1. Zr2Ru3PdSi3 (Amm2), neutral V_Zr, 36-atom cell: DFT-r2SCAN density of states within about 0.4 eV of the Fermi level 0.535 states/eV per atom
2. KB6 (Pm-3m): DFT-PBEsol density of states within about 0.4 eV of the Fermi level 0.277 states/eV per atom
3. Zr2MoB6 (P6/mmm), Hf_Zr, 1 in 12: DFT-PBEsol density of states within about 0.4 eV of the Fermi level 0.368 states/eV per atom
4. Fe5Sn (P-3m1), neutral Sn_Fe (next to 8 Fe and 3 Sn), 36-atom cell: DFT (LDA) density of states within about 0.4 eV of the Fermi level 0.909 states/eV per atom, spin polarisation near the Fermi level -17.13 %, largest spin moment on one atom 2.371 μB
5. Au4Cu3In (C2/m): r²SCAN+D3(BJ) density of states within about 0.4 eV of the Fermi level 0.284 states/eV per atom
6. Sc4P3Te (P6_3/mmc), neutral V_P (site 1 of 2), 48-atom cell: DFT-r2SCAN density of states within about 0.4 eV of the Fermi level 0.327 states/eV per atom
7. CuSn2SeS3 (R-3m), neutral S vacancy, 28-atom cell: r²SCAN+D3(BJ)-ATM density of states within about 0.4 eV of the Fermi level 0.247 states/eV per atom
8. Zr3Ti5Si8 (Pm), Ag_Ti (site 5 of 5), 20% Ag: TPSS density of states within about 0.4 eV of the Fermi level 0.516 states/eV per atom
9. ScZr2Al (P4/mmm), Mn substituting for Zr, 1 in 16: HISS density of states within about 0.4 eV of the Fermi level 0.533 states/eV per atom, spin polarisation near the Fermi level 1.24 %, largest spin moment on one atom 4.475 μB
10. Hf3Ge2 (P4/mbm), Ca_Hf (4-fold site), 1 in 18: DFT-HSE06 density of states within about 0.4 eV of the Fermi level 0.437 states/eV per atom
11. Y6GeTe3Se2 (C2/m): DFT-PBEsol density of states within about 0.4 eV of the Fermi level 0.400 states/eV per atom
12. SnGe9 (I-4m2), Si substituting for Sn, 1 in 5: DFT-r2SCAN density of states within about 0.4 eV of the Fermi level 0.024 states/eV per atom
13. TaMo3Ge4Si4 (Pm), Al_Si (next to 3 Ge, 3 Mo, 2 Si and 2 Ta), 1 in 8: DFT-PBEsol density of states within about 0.4 eV of the Fermi level 0.311 states/eV per atom
14. Sn4BiTe5 (I4/m), S_Te (next to 1 Bi and 5 Sn), 1 in 15: HSE12s (remark: doubtful: the cells may differ in a second way, such as a distortion that only some of them made, so their differences needn't come from the stated change) density of states within about 0.4 eV of the Fermi level 0.269 states/eV per atom
15. Ti2Ni2Sn (P4_2/mnm), neutral V_Ti (7-fold site), 40-atom cell: r²SCAN+SOC density of states within about 0.4 eV of the Fermi level 0.606 states/eV per atom
16. Ni3Sn (P63/mmc), Y substituting for Sn, 1 in 6: vdW-DF3-opt2 density of states within about 0.4 eV of the Fermi level 0.840 states/eV per atom
17. Pd2Si (P31m), In_Si (site 2 of 2), 1 in 9: vdW-DF density of states within about 0.4 eV of the Fermi level 0.254 states/eV per atom
18. Hf3Ti3GeSi2 (P31m), Ta substituting for Hf, 1 in 9: DFT-HSE06 density of states within about 0.4 eV of the Fermi level 0.366 states/eV per atom
19. PtPdNi3 (C2/m), neutral V_Ni (next to 7 Ni, 2 Pd and 3 Pt), 30-atom cell: DFT-r2SCAN density of states within about 0.4 eV of the Fermi level 1.025 states/eV per atom, spin polarisation near the Fermi level -64.42 %, net spin moment of the cell 17.99 μB, largest spin moment on one atom 0.963 μB
20. Mg2Si (Pnma), Ga substituting for Si, 1 in 16: HISS density of states within about 0.4 eV of the Fermi level 0.156 states/eV per atom
21. IrPt2Al3 (Fmmm): DFT-PBEsol density of states within about 0.4 eV of the Fermi level 0.225 states/eV per atom
22. Hf3Ti2C2N3 (R-3m), neutral Ti_Hf (next to 6 N), 40-atom cell: r²SCAN+SOC density of states within about 0.4 eV of the Fermi level 0.302 states/eV per atom
23. Cu3SbS4 (Pmn2_1), Si_Cu (site 1 of 2), 1 in 12: DFT-PBEsol density of states within about 0.4 eV of the Fermi level 0.447 states/eV per atom
24. Na2NbF6 (P4_2/mnm), vanadium-for-Nb substitution, 1 in 4: DFT-HSE06 density of states within about 0.4 eV of the Fermi level 0.176 states/eV per atom, spin polarisation near the Fermi level 100 %, net spin moment of the cell 4 μB, largest spin moment on one atom 1.627 μB